Calculated properties

Within r2SCAN, Ac1 Pd1 Tl1 (#62) is found to have a decomposition energy (negative if stable) of 22 meV/atom and a DOS at the Fermi level of 0.47 per eV per atom. Cl3 Ge1 H4 P1 (#160) was studied in r2SCAN+rVV10, where its volume per atom equals 18 Å^3/atom. Within HSE06, Ba2 O6 Pt1 Zr1 (#225) is found to have a calculated energy gap of 3.4 eV. Within r2SCAN+U, Ag2 Mn1 O6 Te1 (#163) (remark: the magnetic order is undecided) is found to have a largest atomic magnetic moment of 2.66 μB, a μ_0M_s of 0.00 T and a FM stabilisation energy against the most favourable competing order of 0.0 meV per magnetic atom.